ordered Mg₀.₅Cd₀.₅AlGaO₄ (space group No. 44)
functional: GGA-PBEsol
mean distance from Al to its 6 nearest neighbours: 1.940 Å

Nb₂FeAlBa₄O₁₂ (space group No. 38)
functional: GGA-PBE
mean distance from Al to its 6 nearest neighbours: 2.014 Å

InAl₅N₆ (space group No. 12)
functional: r²SCAN
mean distance from Al to its 6 nearest neighbours: 2.071 Å

AlSc₃YN₅ (space group No. 44)
functional: GGA-PBE
mean distance from Al to its 6 nearest neighbours: 2.188 Å

ordered Sc₀.₇₅Al₀.₂₅N (space group No. 11)
functional: GGA-PBE
mean distance from Al to its 6 nearest neighbours: 2.141 Å

AlLi₇Ca₄ (space group No. 10)
functional: GGA-PBEsol
mean distance from Al to its 6 nearest neighbours: 2.990 Å
mean distance from Li to its 6 nearest neighbours: 3.007 Å

CrAlZnS₄ (space group No. 74)
functional: GGA-PBE
mean distance from Al to its 6 nearest neighbours: 2.420 Å